Q: What does DFT-PBEsol give for an orthorhombic GeSi3Sn2(100) slab [Imm2] (H-terminated 8.2 Å slab)?
A: The nucleus-to-nucleus film thickness excluding hydrogen atoms is 6.286 Å and the d_min (non-H atoms only) is 2.341 Å.

Q: What does DFT-PBE give for a neutral Cu monovacancy (V_Cu) in cubic AgAlCuNi [F-43m] (32-atom cell, μi = μi(pure element))?
A: The formation energy E_f is 0.52 eV.

Q: What does DFT-PBEsol give for the (001) surface of CoPtAl2 [P21] (9.4 Å film)?
A: The E_vac − EF is 4.67 eV.

Q: What does DFT-PBE give for a two-dimensional structure of STeW?
A: The cell length a is 3.367 Å and the thickness between the outermost atoms is 3.393 Å.

Q: What does DFT (LDA) give for an alpha-Ga2O3(0001) slab [R-3c] (4.5 Å thick) (remark: doubtful: it includes the strain energy of another functional's geometry)?
A: The surface energy σ is 1.66 J/m^2.

Q: What does SevenNet-l3i5 (machine-learned potential) give for rhombohedral AsAu3S3 [R3c]?
A: The heat of formation is -0.06 eV per atom.

Q: What does WC give for a monoclinic O3SiZn(001) slab [C2/m] (22.1 Å thick)?
A: The CBM depth below vacuum is 4.94 eV.

Q: What does DFT-PBEsol give for a neutral Pb vacancy in a sheet of Sn3PbO4 (32-atom cell) (remark: doubtful)?
A: The ionization potential (IP) is 5.16 eV.